Calculated properties

formula & case & method & remark & result \\
\hline
Si(100)-(2×1):H with one H bonded to each Si of every dimer & band of the Si-Cl stretch of Cl bonded to Si (mixed with the Si-Si stretch of Si bonded to three Cl and Si; one mode per cell) at the reacting site after the step Si-H* + SiCl4 → Si-SiCl3* + HCl, supercell cross-section 1.2 nm² & PBEsol & not checked against measurements; the product may have lower forms; rough, from few k-points & IR intensity per cell summed over both in-plane directions 13 km/mol \\
α-cristobalite SiO2(101) with 4.9 single silanols per nm² & band of the bend of OH bonded to Si (mixed with the motion of the slab's own bonds; Si-O stretch of OH bonded to Si; the higher in wavenumber of 2 such; 3 modes per cell) at the reacting site before the step O-H* + HfBr4 → O-HfBr3* + HBr, 1.6 nm² cell & PBEsol & not checked against measurements & I$_{IR}$ per cell (E ⊥ surface) 27 km/mol \\